Calculated properties

Task: estimate the rev-vdW-DF2 on r²SCAN+rVV10 geometries result for a lone tantalum (Ta) atom on free-standing monolayer h-BN with an isolated B vacancy, lattice stretched 6% in both in-plane directions (remark: the same calculation in r2SCAN+rVV10 missed its lab check).
Answer: Eb at the lowest-energy site, relative to the free atom (positive = bound) 12.73 eV and saddle-point energy for passing through, measured from the free-atom limit -12.69 eV

Task: estimate the DFT-r2SCAN result for As at the N position in aluminum nitride (+1 charge state with 1 unpaired e⁻).
Answer: d_As–Al (3 nearest Al) 2.26 angstrom, k_stretch(As–Al) for the 3 nearest Al atoms 12.2 eV/Å², As–Al distance (4th nearest Al atom) 2.45 angstrom and bond-stretching force constant k between As and its 4th closest Al atom 4.8 eV/Å²

Task: estimate the DFT-r2SCAN result for self-trapped holes (a peroxide at charge +2) in amorphous Ga2O3 (on atoms within a few Å of an O site at the top of the valence band, originally bonded to Ga at 1.84 Å, Ga at 1.92 Å, Ga at 2.11 Å) (remark: a learned potential made the glass; not checked against measurements, and a related check on crystals missed; one site in one model).
Answer: (+2/0) CTL below the CBM 2.11 eV and (+2/0) CTL above the VBM 0.12 eV

Q: What does rev-vdW-DF2 give for Al(C2H5)3 adsorbed on Al-terminated θ-CuAl2(001) precovered with 2.2 dmap per nm² (1.83 nm² cell, dmap: 1-dimethylamino-2-propoxide) (remark: the surface itself rearranges; it may split as it lands)?
A: The net Bader charge of the adsorbate is -0.01 e, the change in work function due to adsorption is 0.64 eV and the wavenumber of the stiffest harmonic adsorbate mode is 2984 cm-1.

Task: estimate the rev-vdW-DF2 result for the reaction CF3C(O)2CHC(CF3)O* → hfac* + O* on Rh(211) (hfac: hexafluoroacetylacetonate) (remark: this method missed its lab check).
Answer: reaction barrier measured from the adsorbed reactant 0.41 eV

Task: estimate the DFT-PBEsol result for Bi-doped m-Hf0.5Zr0.5O2 (P21/c), 12.5 cat% Bi, with 3.12% compensating O vacancies (σ = 0, single SQS configuration, Hf14Zr14Bi4O62).
Answer: average low-frequency dielectric constant at constant strain 21.5, smallest eigenvalue of the static εr tensor at zero strain change 18.0, intermediate principal component of the static permittivity tensor (clamped) 21.7 and highest principal static relative permittivity at constant strain 24.7

Q: What does r²SCAN+rVV10 give for the reaction SiMe3(NMe2) → SiMe3* + NMe2* (dissociative adsorption) on bare amorphous Al2O3 (1.11 nm² cell) (remark: one patch of a glass that a learned potential made)?
A: The change in the cell's outward dipole (with the products adsorbed, from the surface before the step) is 0.59 e Å.

Q: What does TASK on r²SCAN geometries give for SiGe (F-43m) with Sb on 1.56% of the Ge sites (3.7×10²⁰ cm⁻³) (ordered alloy, periodic array of neutral dopants, at the undoped r2SCAN lattice, no spin-orbit coupling) (remark: the same calculation in HSE06 missed its lab check)?
A: The computed change in the gap between the host-like VBM and CBM on doping is -0.021 eV.

Q: What does vdW-DF2 give for trifluoroacetylacetone (enol) adsorbed on bare RuAl(110) (coverage 1.00 × 10¹⁴ cm⁻², molecular state) (remark: the same calculation in r2SCAN+rVV10 missed its lab check)?
A: The electronic adsorption energy ΔE_ads, exothermic negative is -0.74 eV.

Q: What does r²SCAN+rVV10//rev-vdW-DF2 give for an adlayer of atomic Si on Si-terminated hexagonal MoSi2(10-11) (1.07 nm² surface supercell) (remark: not checked against measurements; at best metastable in rev-vdW-DF2)?
A: The E_form per adsorbate (mean, 16.9 nm⁻², reference states SiH4(g), H2(g)) is 0.04 eV.

Task: estimate the LC-ωPBE-D3(BJ)/SMD//B3LYP-D4 with no outer waters result for the aqueous complexation reaction [Zn(H2O)6]2+ + C7H6N2 = [Zn(C7H6N2)(H2O)5]2+ + H2O (ligand, in any protonation state: benzimidazole) (remark: the same calculation in ωB97M-V/SMD missed its lab check; the method's mean absolute error on like measurements is 8.8 log units).
Answer: log K for binding at 25 °C 3.5

Task: estimate the r²SCAN+rVV10 result for rutile TiO2 with 2 Ga for Ti and 1 O vacancy in 16 formula units (lowest arrangement found, stress-free, space group Cm) (remark: not checked against measurements).
Answer: normalised weight w_O at the valence band edge 0.98 and Ti character of the CBM 0.94

Q: What does DFT-HSE06 give for Sb at the Si position in β-silicon nitride (spin-polarized, total moment 0 μB at charge state -1 and 1 μB at charge state -2) (remark: it has rearranged away from the named sites; such energies were too low in their lab check)?
A: The vertical photoionization energy for electron emission from charge state -2 is 1.78 eV and the vertical emission energy for radiative hole capture at charge state -2 is 3.99 eV.

Q: What does DFT-r2SCAN give for silicon at the coincidence-lattice interface between the (110) face of Mo and the (001) face of TiN (1 solute per 0.84 nm², 12:10 surface unit cell match, twist angle 26.2°, TiN strain -1.9% and -4.1%) (remark: not checked against measurements; an idealized interface, with no sites tried inside the TiN)?
A: The E_seg at the most favorable segregation site, relative to a substitutional site in bulk Mo (negative if bound) is -1.51 eV.

Task: estimate the CCSD(T)//ωB97X-D3(BJ) result for the gas-phase ion-pair formation e⁻ + Nb(NtBu) → Nb⁻ + NtBu⁺ (rearranged) + e⁻ (remark: not checked against measurements; some of this molecule's thresholds have a large triples correction; an atom's spin-orbit lowering may be too small).
Answer: thermochemical reaction threshold ΔE(0 K) 10.83 eV

Q: What does LAK on r²SCAN geometries give for a Zn atom (neighbours O at 1.93, 1.94, 2.05 and 2.38 Å; nearest metal In at 3.01 Å; 1.83 Å from the defect) at an O vacancy (charge +1; the missing O was bonded to 1 In and 3 Zn; nearest metals Zn at 1.8 Å, In at 2.0 Å, Zn at 2.5 Å, Zn at 2.8 Å and Zn at 3.7 Å) in amorphous InGaZnO_x (In/Ga/Zn molar ratio 5/1/6) (remark: not checked against measurements; a learned potential made the glass; it may ionize in a larger cell; the isotropic part lacks core polarization; this form is never the stable one in HSE06)?
A: The a_iso(⁶⁷Zn) is 83.0 MHz, the ⁶⁷Zn hyperfine tensor eigenvalue closest to zero is 75.0 MHz, the ⁶⁷Zn hyperfine principal value (intermediate in magnitude) is 77.0 MHz and the ⁶⁷Zn hyperfine tensor eigenvalue of greatest magnitude is 97.0 MHz.

Task: estimate the LC-ωPBE-D3(BJ)/SMD//B3LYP-D4 result for the aqueous cleavage of the Si-O bond of SiF-O at a corner of the cage Si4O6, whose other corners bear H (a cluster model of SiO2) by acid hydrolysis with H3O⁺ (+3 explicit H2O, 1 M etchant, associative route, 2nd alternative to the lowest route found) (remark: this method missed its lab check; probably too high, as the hydronium must stay beside the bond).
Answer: activation free energy at 25 °C (largest rise from the reactants or any earlier minimum) 65.7 kJ mol⁻¹

Task: estimate the DFT-r2SCAN result for Cl at an interstitial site in amorphous In-Ga oxide (In:Ga = 1:1 at. ratio) (charge -1, as a chloride ion, with Cl bonded to In at 2.59 Å, In at 2.85 Å, In at 2.97 Å) (remark: a learned potential made the glass).
Answer: highest harmonic vibrational frequency of the defect atoms (host fixed) 252 cm-1 and Bader charge q_Bader of that Cl -0.69 e

Q: What does r²SCAN with semicore states give for an O atom (bonded to 2 In, 1 Ga and 1 Zn at 1.85 to 2.43 Å) in amorphous InGaZnO_x (In/Ga/Zn molar ratio 4/1/1) (pristine, quenched model 3) (remark: such values missed their lab check; a learned potential made the glass)?
A: The ¹⁷O quadrupole coupling C_Q (eQV_zz/h) is 3.46 MHz.

Q: What does ωB97M-V//PBE0-D3(BJ) give for gaseous Fe(allyl)2?
A: The energy of the broken-symmetry singlet relative to the triplet is 60.7 kJ mol⁻¹.

Q: What does r²SCAN+rVV10 give for one H2O molecule on free-standing graphene with a six-atom hole (one ring) whose 6 rim atoms are replaced by O (at the transition state for passing through)?
A: The ω_harm of the guest (frozen membrane, 7th highest mode) is 216 cm-1 and the ω_harm of the guest (frozen membrane, 8th highest mode) is 198 cm-1.

Q: What does CCSD(T)//ωB97X-D3(BJ) give for the gas-phase ionizing electron–Si(CF3)Cl collision yielding Cl + Si(CF3)⁺ + 2e with the ion in a rearranged structure (remark: not checked against measurements)?
A: The thermochemical reaction threshold ΔE(0 K) is 11.03 eV.

Q: What does DFT-r2SCAN give for interstitial O in amorphous In-Ga-Zn oxide (In:Ga:Zn = 1:4:1) (charge 0, as a peroxide ion, with O bonded to Ga at 1.84 Å, Zn at 2.04 Å, and O bonded to In at 2.22 Å, Ga at 2.28 Å) (remark: a learned potential made the glass)?
A: The oxygen–oxygen bond length is 1.497 angstrom, the highest harmonic vibrational frequency of the defect atoms (host fixed) is 814 cm-1 and the mean q_Bader of that O is -0.72 e.

Q: What does B2GP-PLYP-D3(BJ)//ωB97X-D3(BJ) give for the gas-phase ion-pair formation e⁻ + SiPhCl2 → SiCl2⁻ + Ph⁺ + e⁻ (remark: not checked against measurements)?
A: The thermochemical reaction threshold ΔE(0 K) is 9.57 eV.

Q: What does LAK on r²SCAN geometries give for a Ga atom (bonded to 5 O; 2.73 Å from the defect) at an O vacancy (charge 0; the missing O was bonded to 1 In and 2 Ga; nearest metals Ga at 1.5 Å, Ga at 1.5 Å, In at 2.3 Å, Ga at 2.7 Å and Ga at 3.5 Å) in amorphous InGaZnO_x (In/Ga/Zn molar ratio 2/3/1) (remark: such values missed their lab check; a learned potential made the glass)?
A: The ⁷¹Ga quadrupole coupling C_Q (eQV_zz/h) is -9.9 MHz.

Task: estimate the rev-vdW-DF2 result for Si2H6 adsorbed on Si-terminated CoSi2(111) precovered with 16.1 Si per nm² (1.12 nm² cell).
Answer: adsorbate Si–H bond length 1.50 angstrom and Si–Si bond length in the adsorbate 2.36 angstrom

Task: estimate the ωB97M-V/SMD//B3LYP-D4 with 12 explicit outer waters result for the aqueous [SbF3(OH)]⁻ ion (see-saw coordination, S = 0 state).
Answer: summed IAO partial charge of the outer waters -0.26 e

Q: What does DFT (LDA) give for m-phase ZrO2 (P21/c) containing aluminum at 3.12% and tantalum at 3.12% of all cations (σ = 0, single SQS configuration, Zr30AlTaO64)?
A: The average low-frequency dielectric constant at constant strain is 19.7, the smallest eigenvalue of the static εr tensor at zero strain change is 16.1, the intermediate principal component of the static permittivity tensor (clamped) is 20.6 and the highest principal static relative permittivity at constant strain is 22.4.

Task: estimate the DFT (LDA) result for polar orthorhombic (Pca21) ZrO2 with Sr on 6.25% of the cation sites and compensating vacancies on 3.12% of the O sites ((111) film at 0% biaxial strain, one quasi-random Zr30Sr2O62 cell, single domain, axis 1 the long one and 3 along the polarization as counted from fluorite) (remark: not checked against measurements).
Answer: elastic stiffness C44 81 GPa, elastic stiffness C55 76 GPa and elastic stiffness C66 102 GPa

Task: estimate the CCSD(T)//ωB97X-D3(BJ) result for SiCl3(NSi2H6)(g) dissociating to SiCl3(g) and NSi2H6(g) (remark: not checked against measurements).
Answer: D_0 5.06 eV

Q: What does PBE0-D3(BJ)/SMD//B3LYP-D4 give for the GeH(SiH3)F-SiH3 + H2O2 reaction in water (Ge–Si bond oxidation, cluster model of SiGe) (multistep oxidation in 1 M etchant with 3 extra explicit solvent waters) (remark: this method missed its lab check)?
A: The Gibbs free energy of the reactant complex relative to the separated reactants at 25 °C is 25.6 kJ mol⁻¹, the Gibbs free energy of the first intermediate (bond intact) relative to the separated reactants at 25 °C is 70.6 kJ mol⁻¹, the ΔG of IM2 relative to isolated reactants at 25 °C (bond broken, vacated site empty) is 73.8 kJ mol⁻¹, the Gibbs energy of the third transition state relative to the separated reactants (Ge-O forms, O-O breaks and 2 H transfers, 25 °C) is 99.7 kJ/mol and the ΔG of the product complex vs. separated reactants (25 °C) is -403.8 kJ mol⁻¹.

Q: What does rev-vdW-DF2 give for an ordered monolayer of the amine C18H39N (R-NH2 → RNH2*, R = octadecyl) on bare monoclinic ZrO2(-111) (2.25 molecules per nm², 1 per cell) (remark: this kind of calculation missed its lab check; such changes were mostly too negative)?
A: The WF shift vs. uncoated substrate (flat-band vacuum-level step) is -1.38 eV.